First-principles data

DFT-PBEsol run on beta-cristobalite SiO2 [I-42d], +6.75% shear strain between [100] and [001] finished: E_strained − E_unstrained = 5.428 meV atom⁻¹, shear stress component = 1.898 GPa
hybrid DFT (HSE06) run on Mn3Pt [Pm-3n] (remark: not the ground state) finished: formation energy from the elements = -0.2 eV atom⁻¹
DFT-PBEsol run on hexagonal Co6BGa2 [P-62m, No. 189], spin-paired calculation finished: cell volume per atom = 10 A^3/atom
PET-OMat-S (machine-learned potential) run on hexagonal Al3Co2Nb3 [P-62m, No. 189] finished: wavenumber of the lowest-lying optical phonon at the Brillouin zone centre (negative if imaginary) = 118.8 cm⁻¹
PET-MAD-S 1.6 (machine-learned potential) run on trigonal MgPbSrH6 [P3m1, No. 156] finished: formation energy from the elements = -0.1 eV atom⁻¹
DFT (r2SCAN) run on rhombohedral RuPt [R-3m, No. 166] finished: bulk modulus B = 306 GPa
rev-vdW-DF2 run on Ti3Sn [Pm-3m], +2.4% biaxial strain in the (110) plane finished: theoretical Eg = 0.0 eV
DFT-PBEsol run on tetragonal WO3 [P-42_1m, No. 113], ε_[001] = -1.6%, uniaxial (remark: doubtful) finished: electron effective mass m* = 0.37 m_0; vs measured: unstrained WO3 (P21/c): electron mass 0.9 m_e (298 K, approximate value)
DFT (r2SCAN) run on triclinic InHg2AgSe2S2 [P1, No. 1] finished: formation energy from the elements = -0.4 eV atom⁻¹
hybrid DFT (HSE06) run on orthorhombic Fe4Sr2GeP3 [Amm2, No. 38] finished: theoretical Eg = 0.0 eV
SevenNet-0 (machine-learned potential) run on hexagonal In3Pt2Gd3 [P-62m, No. 189] finished: bulk modulus B = 76 GPa
HSE06+D3(BJ) run on triclinic C6H8N3O5Re [P-1, No. 2] finished: bulk modulus B = 12 GPa
MACE-MPA-0 (machine-learned potential) run on cubic NbRb3Te4 [I-43m, No. 217] (remark: without LO-TO splitting) finished: highest optical phonon frequency at Γ = 236 cm⁻¹
hybrid DFT (HSE06) run on In2Zr2Se3S3 [Pm], +2% biaxial strain in the (001) plane finished: cell volume per atom = 25 A^3/atom
hybrid DFT (HSE06) run on tetragonal TiZn2O4 [P4_322, No. 95], under biaxial strain of +1.5% in the (001) plane finished: theoretical Eg = 4.3 eV; vs measured: unstrained TiZn2O4 (cubic inverse spinel, Fd-3m): optical gap 3.44 eV (direct Tauc plot, phase assigned within multiphase powder, diffuse reflectance Tauc plot)
BEEF-vdW run on Ni3Co2 [Cmmm], on the lattice of Rh3Co2 finished: magnetic moment = 1.1 Bohr magnetons per atom